ordered Ta0.5Nb0.5N (Imm2) was studied in SevenNet-0+D3(BJ) (machine-learned potential), where its shear modulus (Hill average) equals 155.9 GPa, its Young's modulus (Hill average) equals 405.7 GPa, its Poisson's ratio (Hill average) equals 0.301, its longitudinal speed of sound in a polycrystal equals 6.872 km/s, its transverse speed of sound in a polycrystal equals 3.665 km/s and its elastic Debye temperature equals 551.5 K.

Zn7S6Se (Imm2) was studied in Stillinger-Weber (force field), where its shear modulus (Hill average) equals 25.92 GPa, its Young's modulus (Hill average) equals 70.17 GPa, its Poisson's ratio (Hill average) equals 0.354, its longitudinal speed of sound in a polycrystal equals 5.186 km/s, its transverse speed of sound in a polycrystal equals 2.466 km/s and its elastic Debye temperature equals 302.8 K.

Within MEAM (force field), NiCoFe2 (P-6m2) is found to have a shear modulus (Hill average) of 70.13 GPa, a Young's modulus (Hill average) of 187.7 GPa, an elastic constant C11 of 291.4 GPa, an elastic constant C12 of 155.8 GPa, an elastic constant C13 of 127.0 GPa and an elastic constant C33 of 341.1 GPa.

Within GFN1-xTB (tight binding), NbV5C3N3 (P3m1) is found to have a shear modulus (Hill average) of 99.85 GPa, a Young's modulus (Hill average) of 257.0 GPa, an elastic constant C11 of 348.7 GPa, an elastic constant C12 of 149.0 GPa, an elastic constant C13 of 130.9 GPa and an elastic constant C33 of 297.5 GPa.

Within PET-MAD-S 1.6 (machine-learned potential), GaAlNBi (Pmm2) is found to have a shear modulus (Hill average) of 28.06 GPa, a Young's modulus (Hill average) of 74.62 GPa, a Poisson's ratio (Hill average) of 0.330, a longitudinal speed of sound in a polycrystal of 4.016 km/s, a transverse speed of sound in a polycrystal of 2.024 km/s and an elastic Debye temperature of 251.6 K.

Within PET-OMat-S (machine-learned potential), Al4P2AsSb (Amm2) is found to have a shear modulus (Hill average) of 37.10 GPa, a Young's modulus (Hill average) of 93.98 GPa, a Poisson's ratio (Hill average) of 0.267, a Vickers hardness (empirical estimate) of 5.602 GPa, a longitudinal speed of sound in a polycrystal of 6.021 km/s and a transverse speed of sound in a polycrystal of 3.397 km/s.

PtHfSi2 (Pmmm) was studied in PET-MAD-S 1.6 (machine-learned potential) (remark: doubtful), where its shear modulus (Hill average) equals 56.21 GPa, its Young's modulus (Hill average) equals 151.5 GPa, its Poisson's ratio (Hill average) equals 0.347, its longitudinal speed of sound in a polycrystal equals 4.556 km/s, its transverse speed of sound in a polycrystal equals 2.203 km/s and its elastic Debye temperature equals 296.2 K.

cubic cadmium zirconate was studied in MACE-MPA-0 (machine-learned potential), where its shear modulus (Hill average) equals 45.05 GPa, its Young's modulus (Hill average) equals 123.5 GPa, its elastic constant C11 equals 288.2 GPa, its elastic constant C12 equals 93.45 GPa, its elastic constant C44 equals 25.31 GPa and its Poisson's ratio (Hill average) equals 0.370.